DFT results

Formula  Space group  Method  m*_DOS (electrons) [m₀]  Conduction band effective density of states Nc at 300 K [cm⁻³]  Energy distance to the next-lowest conduction band with the same spin orientation [eV]  E_CBM(opposite spin) − E_CBM [eV]  Effective hole mass for density of states calculations [m₀]  Effective density of states in the valence band at 300 K [cm⁻³]
BaCrF6Rb  Imma, No. 74  r2SCAN+U  2.3  9e+19  1.26  1.34  25  3.2e+21